Relaxed structures from a DFT study of aniline adsorbed on fluorinated α-Al2O3(1-102), with 8.2 terminal F and 8.2 bridging F per nm²

They can include metastable forms and reference structures, such as a clean host or a free molecule. Learned potentials proposed many of the starting structures, and made any amorphous part.

A slab (Al60C6F40H7NO70), relaxed in r2SCAN+rVV10 with the first 60 atoms held:
184
Lattice="10.7983 0 0 0.6738 11.2722 0 0 0 33" pbc="T T F"
F 8.85 0.266 5
F 0.411 1.904 5.001
F 4.666 2.52 5.001
F 7.024 4.159 5.001
F 0.482 4.775 5.001
F 2.84 6.413 5.001
F 7.095 7.029 5
F 9.453 8.667 5.001
F 2.911 9.284 5.001
F 5.269 10.922 5.001
F 1.98 0.335 6.452
F 6.678 0.714 6.452
F 8.594 2.59 6.452
F 2.493 2.968 6.452
F 4.409 4.844 6.452
F 9.107 5.222 6.452
F 11.023 7.099 6.452
F 4.922 7.477 6.452
F 6.838 9.353 6.452
F 0.738 9.731 6.452
Al 8.525 0.551 6.565
Al 0.829 1.789 6.566
Al 4.34 2.805 6.566
Al 7.442 4.043 6.566
Al 10.954 5.06 6.566
Al 3.258 6.297 6.566
Al 6.769 7.314 6.565
Al 9.871 8.552 6.565
Al 2.585 9.569 6.565
Al 5.686 10.806 6.566
O 10.213 0.896 7.395
O 4.372 1.134 7.395
O 6.029 3.15 7.395
O 10.986 3.389 7.395
O 1.844 5.405 7.395
O 6.801 5.643 7.395
O 8.458 7.659 7.395
O 2.617 7.898 7.395
O 4.273 9.914 7.395
O 9.231 10.152 7.395
Al 2.865 0.33 8.176
Al 6.187 1.45 8.176
Al 9.479 2.585 8.176
Al 2.002 3.704 8.176
Al 5.295 4.839 8.176
Al 8.616 5.959 8.176
Al 1.11 7.094 8.176
Al 4.431 8.213 8.176
Al 7.724 9.348 8.176
Al 11.045 10.468 8.176
O 8.004 1.367 8.489
O 1.796 1.802 8.488
O 3.819 3.622 8.489
O 8.411 4.057 8.489
O 10.433 5.876 8.489
O 4.226 6.311 8.489
O 6.248 8.13 8.489
O 10.84 8.565 8.489
O 2.063 10.385 8.489
O 6.655 10.82 8.489
O 5.495 1.728 9.85
O 1.302 3.989 9.848
O 5.917 4.413 9.847
O 4.152 11.168 9.848
O 10.088 2.155 9.85
O 7.932 6.236 9.854
O 1.719 6.667 9.858
O 3.734 8.487 9.853
O 8.337 8.918 9.851
O 10.348 10.742 9.851
Al 8.586 0.935 10.192
Al 1.105 2.051 10.198
Al 4.402 3.182 10.189
Al 7.73 4.305 10.193
Al 11.022 5.438 10.194
Al 3.537 6.555 10.188
Al 6.837 7.684 10.189
Al 10.154 8.812 10.19
Al 2.651 9.951 10.193
Al 5.962 11.076 10.191
O 7.095 0.097 10.917
O 1.227 0.337 10.908
O 2.913 2.332 10.861
O 7.846 2.602 10.915
O 9.537 4.606 10.929
O 3.66 4.854 10.883
O 5.345 6.86 10.913
O 10.281 7.111 10.934
O 1.157 9.108 10.927
O 6.091 9.366 10.915
Al 3.028 0.667 11.635
Al 6.343 1.785 11.633
Al 9.669 2.894 11.647
Al 2.173 4.003 11.616
Al 5.466 5.137 11.618
Al 1.282 7.391 11.647
Al 4.594 8.532 11.624
Al 7.884 9.663 11.623
Al 11.212 10.788 11.623
Al 8.796 6.267 11.651
O 4.847 0.545 11.973
O 9.443 0.958 11.975
O 0.67 2.78 11.97
O 5.268 3.232 11.983
O 7.288 5.053 11.974
O 1.107 5.486 12.011
O 3.098 7.303 11.985
O 7.7 7.729 11.979
O 9.7 9.554 11.967
O 3.513 9.987 11.973
O 2.778 3.537 13.225
O 2.338 0.892 13.328
O 6.925 1.329 13.345
O 8.908 3.126 13.335
O 4.778 5.405 13.289
O 5.189 8.108 13.345
O 7.206 9.913 13.341
O 9.383 5.842 13.37
O 0.621 7.678 13.371
O 0.981 10.343 13.353
Al 5.458 0.124 13.638
Al 8.743 1.233 13.637
Al 7.873 4.616 13.641
Al 3.75 6.841 13.627
Al 7.001 7.995 13.641
Al 10.286 9.132 13.622
Al 2.826 10.309 13.633
Al 1.351 2.496 13.738
Al 4.487 3.567 13.673
Al 0.468 5.611 13.726
O 10.529 1.539 14.442
O 4.713 1.842 14.443
O 0.419 3.977 14.373
O 7.162 6.309 14.444
O 8.817 8.329 14.42
O 2.99 8.611 14.422
O 4.645 10.604 14.433
O 9.576 10.8 14.43
O 6.393 3.834 14.454
O 2.295 6.128 14.561
Al 1.526 7.748 15.054
Al 6.389 2.16 15.223
Al 9.891 3.14 15.185
Al 8.879 6.634 15.186
Al 4.68 8.942 15.21
Al 8.149 9.923 15.238
Al 11.296 11.144 15.17
Al 3.313 0.945 15.256
F 6.336 0.112 15.371
F 8.239 1.976 15.395
F 2.107 2.227 15.401
F 8.786 4.596 15.404
Al 5.808 5.373 15.377
F 10.728 6.473 15.365
F 4.666 6.876 15.369
F 6.521 8.767 15.389
F 11.217 9.118 15.429
F 2.313 10.95 15.367
F 4.16 4.417 15.458
Al 2.749 5.621 16.404
F 1.975 7.286 16.674
F 10.342 0.14 16.786
F 3.728 0.702 16.821
F 6.042 2.422 16.799
F 1.543 4.577 16.832
F 8.654 7 16.769
F 4.282 9.084 16.791
F 8.582 9.877 16.815
F 6.475 5.301 16.861
N 10.287 2.868 17.057
H 10.478 1.867 17.185
H 0.365 3.367 17.238
F 3.899 5.78 17.561
C 9.297 3.259 18.072
H 9.949 5.309 18.096
H 8.485 1.273 18.234
C 9.255 4.578 18.493
C 8.43 2.302 18.572
C 8.297 4.953 19.423
C 7.48 2.691 19.508
H 8.236 5.988 19.733
H 6.783 1.956 19.889
C 7.409 4.012 19.927
H 6.652 4.312 20.64

A slab (Al60C6F40H7NO70), relaxed in r2SCAN+rVV10 with the first 60 atoms held:
184
Lattice="10.7983 0 0 0.6738 11.2722 0 0 0 33" pbc="T T F"
F 8.85 0.266 5
F 0.411 1.904 5.001
F 4.666 2.52 5.001
F 7.024 4.159 5.001
F 0.482 4.775 5.001
F 2.84 6.413 5.001
F 7.095 7.029 5
F 9.453 8.667 5.001
F 2.911 9.284 5.001
F 5.269 10.922 5.001
F 1.98 0.335 6.452
F 6.678 0.714 6.452
F 8.594 2.59 6.452
F 2.493 2.968 6.452
F 4.409 4.844 6.452
F 9.107 5.222 6.452
F 11.023 7.099 6.452
F 4.922 7.477 6.452
F 6.838 9.353 6.452
F 0.738 9.731 6.452
Al 8.525 0.551 6.565
Al 0.829 1.789 6.566
Al 4.34 2.805 6.566
Al 7.442 4.043 6.566
Al 10.954 5.06 6.566
Al 3.258 6.297 6.566
Al 6.769 7.314 6.565
Al 9.871 8.552 6.565
Al 2.585 9.569 6.565
Al 5.686 10.806 6.566
O 10.213 0.896 7.395
O 4.372 1.134 7.395
O 6.029 3.15 7.395
O 10.986 3.389 7.395
O 1.844 5.405 7.395
O 6.801 5.643 7.395
O 8.458 7.659 7.395
O 2.617 7.898 7.395
O 4.273 9.914 7.395
O 9.231 10.152 7.395
Al 2.865 0.33 8.176
Al 6.187 1.45 8.176
Al 9.479 2.585 8.176
Al 2.002 3.704 8.176
Al 5.295 4.839 8.176
Al 8.616 5.959 8.176
Al 1.11 7.094 8.176
Al 4.431 8.213 8.176
Al 7.724 9.348 8.176
Al 11.045 10.468 8.176
O 8.004 1.367 8.489
O 1.796 1.802 8.488
O 3.819 3.622 8.489
O 8.411 4.057 8.489
O 10.433 5.876 8.489
O 4.226 6.311 8.489
O 6.248 8.13 8.489
O 10.84 8.565 8.489
O 2.063 10.385 8.489
O 6.655 10.82 8.489
O 1.724 6.659 9.848
O 3.74 8.492 9.85
O 10.345 10.752 9.848
O 4.161 11.177 9.847
O 5.502 1.727 9.853
O 10.088 2.158 9.858
O 1.305 3.978 9.853
O 5.908 4.409 9.851
O 7.919 6.234 9.851
O 8.333 8.918 9.85
Al 8.593 0.929 10.195
Al 1.108 2.046 10.188
Al 4.408 3.176 10.189
Al 7.725 4.303 10.19
Al 11.02 5.442 10.193
Al 3.533 6.567 10.191
Al 6.831 7.699 10.192
Al 10.148 8.814 10.198
Al 2.647 9.946 10.189
Al 5.975 11.068 10.193
O 7.108 0.097 10.929
O 1.23 0.345 10.883
O 2.916 2.352 10.913
O 7.852 2.603 10.934
O 9.526 4.599 10.927
O 3.661 4.857 10.916
O 5.34 6.86 10.918
O 10.27 7.101 10.908
O 1.158 9.096 10.862
O 6.091 9.366 10.915
Al 3.037 0.628 11.618
Al 9.651 2.883 11.647
Al 2.165 4.024 11.624
Al 5.455 5.154 11.623
Al 8.783 6.28 11.624
Al 1.273 7.43 11.636
Al 4.587 8.548 11.634
Al 7.914 9.658 11.647
Al 11.216 10.767 11.616
Al 6.367 1.759 11.651
O 4.858 0.545 11.974
O 9.476 0.978 12.01
O 0.669 2.794 11.985
O 5.27 3.22 11.979
O 7.271 5.046 11.967
O 1.083 5.479 11.973
O 3.091 7.308 11.974
O 7.688 7.722 11.976
O 9.713 9.543 11.97
O 3.513 9.996 11.983
O 1.023 10.3 13.226
O 2.348 0.897 13.288
O 2.759 3.599 13.345
O 4.776 5.404 13.34
O 0.582 7.656 13.329
O 5.17 8.093 13.346
O 7.152 9.89 13.335
O 6.954 1.334 13.369
O 8.99 3.169 13.372
O 9.35 5.834 13.353
Al 5.444 0.108 13.641
Al 1.321 2.333 13.627
Al 4.571 3.487 13.641
Al 7.857 4.624 13.622
Al 0.396 5.801 13.634
Al 3.702 6.887 13.639
Al 6.989 7.997 13.637
Al 8.837 1.103 13.726
Al 10.394 9.26 13.738
Al 2.732 10.331 13.672
O 4.732 1.8 14.444
O 6.388 3.821 14.419
O 0.561 4.103 14.423
O 2.215 6.096 14.433
O 7.147 6.292 14.431
O 8.774 8.303 14.444
O 2.957 8.606 14.443
O 9.463 10.742 14.372
O 4.637 10.598 14.455
O 10.665 1.62 14.561
Al 9.896 3.239 15.055
Al 6.45 2.126 15.186
Al 2.251 4.434 15.211
Al 5.72 5.414 15.239
Al 8.865 6.637 15.173
Al 4.634 8.923 15.222
Al 8.136 9.905 15.184
Al 1.558 7.709 15.256
F 6.357 0.089 15.403
Al 3.381 0.865 15.38
F 8.299 1.964 15.366
F 2.239 2.367 15.37
F 4.092 4.258 15.389
F 8.788 4.609 15.43
F 10.681 6.442 15.369
F 4.58 6.875 15.371
F 6.484 8.741 15.397
F 11.15 8.991 15.401
F 2.406 11.182 15.46
Al 0.326 1.111 16.402
F 10.345 2.775 16.675
F 9.923 0.062 16.83
F 6.22 2.501 16.766
F 1.854 4.574 16.791
F 6.152 5.37 16.816
F 8.579 6.908 16.788
F 1.971 7.465 16.821
F 4.286 9.178 16.799
F 4.051 0.786 16.863
N 8.534 9.637 17.056
H 8.679 8.63 17.197
H 9.433 10.098 17.224
F 1.474 1.275 17.561
H 7.673 0.829 18.079
C 7.572 10.096 18.069
H 6.64 8.164 18.243
C 6.934 0.145 18.48
C 6.646 9.198 18.573
C 5.997 0.586 19.403
C 5.718 9.65 19.502
H 5.999 1.625 19.705
H 4.975 8.962 19.885
C 5.726 10.976 19.911
H 4.312 0.056 20.618

A slab (Al60C6F40H7NO70), relaxed in r2SCAN+rVV10 with the first 60 atoms held:
184
Lattice="10.7983 0 0 0.6738 11.2722 0 0 0 33" pbc="T T F"
F 8.85 0.266 5
F 0.411 1.904 5.001
F 4.666 2.52 5.001
F 7.024 4.159 5.001
F 0.482 4.775 5.001
F 2.84 6.413 5.001
F 7.095 7.029 5
F 9.453 8.667 5.001
F 2.911 9.284 5.001
F 5.269 10.922 5.001
F 1.98 0.335 6.452
F 6.678 0.714 6.452
F 8.594 2.59 6.452
F 2.493 2.968 6.452
F 4.409 4.844 6.452
F 9.107 5.222 6.452
F 11.023 7.099 6.452
F 4.922 7.477 6.452
F 6.838 9.353 6.452
F 0.738 9.731 6.452
Al 8.525 0.551 6.565
Al 0.829 1.789 6.566
Al 4.34 2.805 6.566
Al 7.442 4.043 6.566
Al 10.954 5.06 6.566
Al 3.258 6.297 6.566
Al 6.769 7.314 6.565
Al 9.871 8.552 6.565
Al 2.585 9.569 6.565
Al 5.686 10.806 6.566
O 10.213 0.896 7.395
O 4.372 1.134 7.395
O 6.029 3.15 7.395
O 10.986 3.389 7.395
O 1.844 5.405 7.395
O 6.801 5.643 7.395
O 8.458 7.659 7.395
O 2.617 7.898 7.395
O 4.273 9.914 7.395
O 9.231 10.152 7.395
Al 2.865 0.33 8.176
Al 6.187 1.45 8.176
Al 9.479 2.585 8.176
Al 2.002 3.704 8.176
Al 5.295 4.839 8.176
Al 8.616 5.959 8.176
Al 1.11 7.094 8.176
Al 4.431 8.213 8.176
Al 7.724 9.348 8.176
Al 11.045 10.468 8.176
O 8.004 1.367 8.489
O 1.796 1.802 8.488
O 3.819 3.622 8.489
O 8.411 4.057 8.489
O 10.433 5.876 8.489
O 4.226 6.311 8.489
O 6.248 8.13 8.489
O 10.84 8.565 8.489
O 2.063 10.385 8.489
O 6.655 10.82 8.489
O 5.489 1.717 9.845
O 5.913 4.41 9.84
O 7.929 6.237 9.85
O 8.342 8.926 9.849
O 4.147 11.177 9.849
O 10.088 2.159 9.857
O 1.302 3.978 9.854
O 1.724 6.672 9.853
O 3.731 8.492 9.85
O 10.353 10.746 9.855
Al 8.594 0.937 10.192
Al 1.1 2.065 10.192
Al 4.402 3.18 10.188
Al 7.726 4.313 10.198
Al 11.021 5.441 10.196
Al 3.536 6.556 10.191
Al 6.84 7.69 10.191
Al 10.154 8.806 10.194
Al 2.648 9.946 10.188
Al 5.965 11.059 10.184
O 7.101 0.092 10.915
O 1.228 0.355 10.917
O 2.906 2.351 10.931
O 7.847 2.602 10.927
O 9.532 4.601 10.915
O 3.647 4.842 10.868
O 5.344 6.861 10.894
O 10.283 7.11 10.925
O 1.161 9.117 10.923
O 6.086 9.366 10.918
Al 3.029 0.642 11.62
Al 6.348 1.761 11.616
Al 5.462 5.153 11.598
Al 1.308 7.407 11.641
Al 4.584 8.515 11.632
Al 7.896 9.651 11.635
Al 11.208 10.786 11.626
Al 9.635 2.92 11.665
Al 2.189 4.027 11.652
Al 8.783 6.264 11.661
O 5.258 3.198 11.938
O 4.842 0.522 11.963
O 9.455 0.975 11.982
O 0.667 2.802 11.995
O 7.274 5.051 11.968
O 1.105 5.481 11.982
O 3.11 7.299 11.997
O 7.704 7.748 11.964
O 9.713 9.564 11.987
O 3.506 9.991 11.972
O 4.714 5.355 13.218
O 2.348 0.888 13.342
O 6.941 1.27 13.324
O 9.415 5.832 13.319
O 5.18 8.106 13.325
O 8.943 3.152 13.391
O 2.776 3.595 13.409
O 0.623 7.672 13.353
O 7.214 9.905 13.36
O 0.99 10.372 13.351
Al 5.423 0.06 13.612
Al 8.768 1.236 13.642
Al 1.268 2.348 13.649
Al 4.672 3.581 13.64
Al 0.38 5.767 13.635
Al 6.976 7.951 13.642
Al 2.806 10.255 13.636
Al 7.714 4.71 13.734
Al 3.811 6.799 13.694
Al 10.333 9.132 13.653
O 6.378 3.676 14.342
O 10.556 1.562 14.442
O 4.709 1.783 14.405
O 0.534 4.061 14.419
O 7.266 6.371 14.36
O 2.935 8.628 14.449
O 4.625 10.567 14.447
O 2.219 6.064 14.452
O 8.87 8.366 14.469
O 9.582 10.836 14.465
Al 6.438 2.063 15.039
Al 3.294 0.9 15.202
Al 9.876 3.211 15.161
Al 2.207 4.377 15.172
Al 8.824 6.666 15.223
Al 1.57 7.676 15.209
Al 4.641 8.838 15.239
Al 8.151 9.914 15.212
Al 11.277 11.166 15.256
F 6.33 0.157 15.403
F 8.2 1.944 15.421
F 2.118 2.332 15.377
F 8.75 4.643 15.394
F 10.706 6.497 15.374
F 4.497 7.024 15.392
F 6.514 8.761 15.374
F 11.228 9.147 15.395
F 2.336 11.044 15.406
F 4.067 4.128 15.607
F 6.315 5.341 16.577
F 5.977 2.616 16.707
F 10.292 0.129 16.847
F 3.759 0.966 16.792
F 10.232 3.054 16.761
F 1.917 4.565 16.791
F 8.623 6.941 16.848
F 1.952 7.548 16.812
F 4.45 9.3 16.833
F 8.414 9.839 16.843
Al 5.241 4.191 16.993
H 5.947 8.811 18.115
H 3.882 7.695 18.389
H 7.483 8.102 18.432
H 2.806 5.508 18.469
N 6.481 8.078 18.566
C 3.861 5.594 18.692
C 4.459 6.818 18.655
C 5.866 6.936 18.844
C 4.629 4.391 18.921
H 4.099 3.482 19.198
C 6.584 5.805 19.337
C 5.983 4.582 19.397
H 7.631 5.92 19.591
H 6.547 3.719 19.733

A slab (Al60F40O70), relaxed in r2SCAN+rVV10 with the first 60 atoms held:
170
Lattice="10.7983 0 0 0.6738 11.2722 0 0 0 29" pbc="T T F"
F 8.85 0.266 5
F 0.411 1.904 5.001
F 4.666 2.52 5.001
F 7.024 4.159 5.001
F 0.482 4.775 5.001
F 2.84 6.413 5.001
F 7.095 7.029 5
F 9.453 8.667 5.001
F 2.911 9.284 5.001
F 5.269 10.922 5.001
F 1.98 0.335 6.452
F 6.678 0.714 6.452
F 8.594 2.59 6.452
F 2.493 2.968 6.452
F 4.409 4.844 6.452
F 9.107 5.222 6.452
F 11.023 7.099 6.452
F 4.922 7.477 6.452
F 6.838 9.353 6.452
F 0.738 9.731 6.452
Al 8.525 0.551 6.565
Al 0.829 1.789 6.566
Al 4.34 2.805 6.566
Al 7.442 4.043 6.566
Al 10.954 5.06 6.566
Al 3.258 6.297 6.566
Al 6.769 7.314 6.565
Al 9.871 8.552 6.565
Al 2.585 9.569 6.565
Al 5.686 10.806 6.566
O 10.213 0.896 7.395
O 4.372 1.134 7.395
O 6.029 3.15 7.395
O 10.986 3.389 7.395
O 1.844 5.405 7.395
O 6.801 5.643 7.395
O 8.458 7.659 7.395
O 2.617 7.898 7.395
O 4.273 9.914 7.395
O 9.231 10.152 7.395
Al 2.865 0.33 8.176
Al 6.187 1.45 8.176
Al 9.479 2.585 8.176
Al 2.002 3.704 8.176
Al 5.295 4.839 8.176
Al 8.616 5.959 8.176
Al 1.11 7.094 8.176
Al 4.431 8.213 8.176
Al 7.724 9.348 8.176
Al 11.045 10.468 8.176
O 8.004 1.367 8.489
O 1.796 1.802 8.488
O 3.819 3.622 8.489
O 8.411 4.057 8.489
O 10.433 5.876 8.489
O 4.226 6.311 8.489
O 6.248 8.13 8.489
O 10.84 8.565 8.489
O 2.063 10.385 8.489
O 6.655 10.82 8.489
O 1.726 6.656 9.849
O 8.336 8.917 9.847
O 10.345 10.756 9.847
O 4.159 11.175 9.845
O 5.501 1.731 9.852
O 10.088 2.161 9.86
O 1.302 3.974 9.858
O 5.906 4.409 9.855
O 7.919 6.231 9.851
O 3.741 8.489 9.851
Al 8.595 0.935 10.194
Al 1.109 2.049 10.189
Al 4.403 3.179 10.191
Al 7.723 4.305 10.192
Al 11.024 5.44 10.195
Al 3.535 6.563 10.194
Al 6.828 7.691 10.187
Al 10.156 8.811 10.197
Al 2.648 9.943 10.189
Al 5.969 11.071 10.19
O 7.107 0.101 10.922
O 1.229 0.345 10.876
O 2.912 2.353 10.915
O 7.851 2.606 10.937
O 9.527 4.599 10.926
O 3.659 4.854 10.922
O 5.341 6.858 10.921
O 10.273 7.098 10.903
O 1.16 9.092 10.856
O 6.093 9.365 10.91
Al 3.024 0.629 11.616
Al 6.365 1.763 11.646
Al 2.162 4.017 11.645
Al 5.451 5.15 11.632
Al 8.793 6.275 11.624
Al 1.279 7.425 11.635
Al 4.587 8.547 11.634
Al 7.921 9.658 11.613
Al 11.215 10.772 11.611
Al 9.656 2.889 11.652
O 4.849 0.554 11.96
O 9.475 0.986 12.014
O 0.668 2.789 12.01
O 5.269 3.219 11.988
O 7.27 5.05 11.974
O 1.085 5.477 11.981
O 3.098 7.307 11.979
O 7.693 7.721 11.966
O 9.715 9.543 11.963
O 3.518 9.994 11.985
O 1.035 10.299 13.208
O 2.345 0.895 13.279
O 4.775 5.406 13.348
O 9.351 5.842 13.35
O 0.588 7.655 13.319
O 5.185 8.092 13.349
O 7.144 9.911 13.298
O 6.94 1.321 13.373
O 8.985 3.179 13.379
O 2.759 3.598 13.362
Al 5.407 0.152 13.626
Al 7.859 4.647 13.635
Al 0.392 5.812 13.645
Al 6.98 7.949 13.61
Al 8.827 1.136 13.724
Al 1.317 2.313 13.669
Al 4.571 3.485 13.657
Al 3.699 6.888 13.653
Al 10.437 9.252 13.729
Al 2.739 10.327 13.687
O 9.487 10.751 14.336
O 6.387 3.822 14.433
O 0.555 4.104 14.437
O 7.152 6.3 14.441
O 8.787 8.33 14.421
O 4.735 1.786 14.469
O 2.213 6.094 14.453
O 2.987 8.582 14.451
O 4.683 10.592 14.453
O 10.619 1.621 14.62
Al 8.076 9.931 14.909
Al 9.883 3.276 15.064
Al 6.435 2.14 15.229
Al 2.251 4.423 15.222
Al 8.857 6.687 15.24
Al 4.665 8.928 15.231
Al 5.724 5.412 15.264
Al 1.586 7.71 15.299
Al 3.339 0.827 15.422
F 8.265 1.984 15.354
F 2.24 2.349 15.37
F 4.094 4.26 15.404
F 8.784 4.648 15.442
F 10.671 6.461 15.381
F 4.612 6.878 15.384
F 6.568 8.787 15.388
F 11.186 8.998 15.39
F 2.479 11.056 15.388
F 6.427 0.034 15.466
Al 10.767 1.101 16.5
F 10.203 2.809 16.724
F 9.543 0.053 16.823
F 6.207 2.446 16.815
F 1.825 4.549 16.796
F 6.201 5.321 16.82
F 8.533 7.099 16.794
F 2.028 7.459 16.849
F 4.413 9.18 16.821
F 4.02 0.791 16.897
F 1.299 1.099 17.442
